DFT results

gallium arsenide, Bi-on-Ga substitution, charge 0, atom: Ga with 4 As at 2.42 to 2.46 Å, 4.1 Å from the defect | DFT-r2SCAN | Bader charge of Ga (ground state): 0.67 e | change in the Bader charge of Ga (from the perfect crystal): 0.00 e
one H2 molecule on free-standing graphene with a four-atom hole (one C and its three neighbours), at the top of the permeation barrier | RPBE-D3(0) on r2SCAN+rVV10 geometries (remark: the spin state depends on the k-mesh) | net spin moment: 0.57 μB
wurtzite AlN with Zn on 16.7% of the cation sites and Zr on 16.7% of the cation sites, (0001) film at +1% biaxial strain, one quasi-random Al32Zn8Zr8N48 cell, uniform polarization reversal through the layered hexagonal structure | DFT (LDA) (remark: the same calculation in r2SCAN+rVV10 missed its lab check; real films switch at far lower fields) | intrinsic coercive field from the path's steepest slope (forward): 21.4 MV/cm | intrinsic coercive field from the path's steepest slope (backward): 21.1 MV/cm
amorphous InGaZnO₄ quenched at 3 K/ps, O atom (bonded to 2 In and 1 Zn; 3.33 Å from the defect) at an O vacancy (charge +2; the missing O was bonded to 2 In, 1 Ga and 1 Zn; nearest metals Zn at 2.3 Å, Ga at 2.3 Å, In at 2.4 Å, In at 2.4 Å and Zn at 3.7 Å) | DFT-r2SCAN (remark: not checked against measurements; a learned potential made the glass; without the cell's charged background, about 0.2 eV higher per unit of positive charge; with the core hole its sign may differ) | initial-state O 1s binding-energy shift (relative to its element's mean in the defect-free film): -0.38 eV | initial-state O 1s binding-energy shift (relative to the same atom without the defect): 0.17 eV